Q: What does r²SCAN give for CuPtAl3 [R3m] (at 2.5 gigapascals)?
A: The DOS within ~0.2 eV of EF is 0.319 states/eV per atom.

Q: What does r²SCAN give for Bi2SnMg [P4/mmm] (lattice fixed to that of CdSnBi2) (remark: doubtful)?
A: The DOS within ~0.2 eV of EF is 0.497 states/eV per atom and the average band velocity magnitude at EF is 7.844 10⁵ m/s.

Q: What does r²SCAN give for AuScTe2 [R-3m]?
A: The DOS within ~0.2 eV of EF is 0.079 states/eV per atom.

Task: estimate the LDA result for Ni3Ag7 [C2/m].
Answer: DOS within ~0.2 eV of EF 0.756 states/eV per atom

Q: What does HSEsol+SOC give for LaCaSe2 [P4/mmm] ((001) in-plane biaxial strain of +1.5%, no out-of-plane cell relaxation)?
A: The DOS within ~0.2 eV of EF is 0.255 states/eV per atom, the average band velocity magnitude at EF is 8.848 10⁵ m/s, the E_strain is 6.645 meV/atom and the mean in-plane stress σ∥ (positive = tensile) is 2.550 GPa.

Q: What does TM give for Ag [Im-3m] (at 2 GPa)?
A: The DOS within ~0.2 eV of EF is 0.280 states/eV per atom and the average band velocity magnitude at EF is 13.64 10⁵ m/s.

Q: What does HSE06 give for Ni2Cu2ScLa [P-3m1]?
A: The DOS within ~0.2 eV of EF is 0.390 states/eV per atom.

Task: estimate the GGA-PBEsol result for Os2Ir [C2/m].
Answer: DOS within ~0.2 eV of EF 0.779 states/eV per atom